{"compound": "bilayer with ZrSSe on top of W0.75Mo0.25S2", "method": "r²SCAN+rVV10", "E_bind [meV/Å^2]": 15.9, "d_interlayer [Å]": 3.37, "interfacial dipole step ΔV [eV]": 0.0802}
{"compound": "Fm-3m silver(111) on P2/c yttrium tantalate (010)", "method": "r²SCAN+rVV10", "remark": "this method failed a lab check: work of separation", "work of separation W_sep [J/m2]": 0.536}
{"compound": "C2/m cobalt monogermanide (001) on P4/mmm MnPd(110)", "method": "r²SCAN+rVV10", "work of separation W_sep [J/m2]": 3.41, "minimum interfacial distance [Å]": 2.39, "work function difference (CoGe minus MnPd) [eV]": -0.173}
{"compound": "Fm-3m SnF3(111) on P6_3/mmc tungsten disulfide (0001)", "method": "r²SCAN+rVV10", "work of separation W_sep [J/m2]": 0.147, "minimum interfacial distance [Å]": 3.16, "interface dipole barrier [eV]": -0.203}
{"compound": "germanium/silicon heterojunction on a (110) Si0.25Ge0.75 substrate", "method": "HSE06 + spin-orbit coupling", "conduction band discontinuity ΔEc (positive if higher in Si) [eV]": -0.428, "valence band discontinuity ΔEv (positive if higher in Ge) [eV]": 0.691, "calculated bandgap of Ge [eV]": 0.646, "calculated bandgap of Si [eV]": 0.909, "experiment": "the interface of Si with Ge: conduction band offset = 0.12 eV (Si's edge is the higher, 298 K, n-n heterojunction, Ge grown on cleaved Si, capacitance-voltage), valence band offset = 0.22 eV (Ge's edge is the higher, (100) face, pseudomorphic, strained Si on Ge substrate, X-ray photoelectron spectroscopy)"}
{"compound": "Fm-3m ThO2(111) on P63/mmc MoSe2(0001)", "method": "r²SCAN+rVV10", "work of separation W_sep [J/m2]": 0.370, "minimum interfacial distance [Å]": 3.08, "interface dipole barrier [eV]": 0.00940}
{"compound": "F-43m SiGe(110) on Fm-3m rubidium iodide (100)", "method": "r²SCAN+rVV10", "work of separation W_sep [J/m2]": 0.238, "minimum interfacial distance [Å]": 2.65, "interface dipole barrier [eV]": 0.979}
{"compound": "F-43m BP(100) on P63mc AlN(10-10), fit 3", "method": "r²SCAN+rVV10 with HSE06 band edges", "valence band discontinuity ΔEv (positive if higher in BP) [eV]": 2.11, "conduction band discontinuity ΔEc (positive if higher in BP) [eV]": -1.58}
{"compound": "Pm-3m YMg(110) on P-4m2 Ga2AsP(100) [zincblende (110)]", "method": "r²SCAN+rVV10 with HSE06 band edges", "remark": "this method failed a lab check: a barrier's change between two metals on one substrate", "electron barrier height [eV]": 0.705, "hole barrier height [eV]": 1.05}
{"compound": "P21/c Sr2B2O5(001) on I-42d CuInS2(110), fit 2", "method": "r²SCAN+rVV10 with HSE06 band edges", "valence band discontinuity ΔEv (positive if higher in Sr2B2O5) [eV]": -2.93, "conduction band discontinuity ΔEc (positive if higher in Sr2B2O5) [eV]": 2.05}
{"compound": "I4_1/a SrZnF4(001) on I4/mmm strontium orthotitanate (001)", "method": "r²SCAN+rVV10", "work of separation W_sep [J/m2]": 1.22, "minimum interfacial distance [Å]": 1.99, "interface dipole barrier [eV]": 2.11}
{"compound": "P6_3/mmc titanium(0001) on I4/mmm molybdenum disilicide (110)", "method": "r²SCAN+rVV10", "work of separation W_sep [J/m2]": 4.69, "minimum interfacial distance [Å]": 2.44, "work function difference (Ti minus MoSi2) [eV]": 0.474}